{"compound": "gaseous MgH(NEtMe)", "system": "name: (ethylmethylamido)hydridomagnesium", "method": "ωB97M-V//ωB97X-D3(BJ)", "Mg 3s share of the extra electron's orbital in the relaxed anion [%]": 42, "H 1s share of the extra electron's orbital in the relaxed anion [%]": 14, "share of the extra electron's orbital in the relaxed anion that lies outside the free atoms' occupied shells [%]": 40, "root-mean-square radius of the extra electron's orbital in the relaxed anion [Å]": 2.7}
{"compound": "gaseous MgF(OH)", "system": "name: fluoro(hydroxo)magnesium", "method": "ωB97M-V//ωB97X-D3(BJ)", "Mg 3s share of the extra electron's orbital in the relaxed anion [%]": 58, "O 2p share of the extra electron's orbital in the relaxed anion [%]": 4, "share of the extra electron's orbital in the relaxed anion that lies outside the free atoms' occupied shells [%]": 33, "root-mean-square radius of the extra electron's orbital in the relaxed anion [Å]": 2.7}